{"compound": "Tl2NdTbS4", "space_group": "P2/m, no. 10", "method": "r2SCAN+rVV10", "energy separation between the two highest valence bands [eV]": 0.71}
{"compound": "C14H16", "space_group": "P-1, no. 2", "method": "r2SCAN+rVV10", "energy separation between the two highest valence bands [eV]": 0.06}